First-principles data

compound  space group  functional  remark  calculated onset above band gap [eV]  onset of direct absorption at 10 per μm [eV]  direct absorption at 589 nm [per μm]  efficiency of an ideal solar cell 0.5 μm thick by direct absorption [%]
Tl2TbErSe4  #10  r²SCAN+rVV10 shifted to the HSE06 gap  4f levels left out  1.25  3.45  0.0075  3.5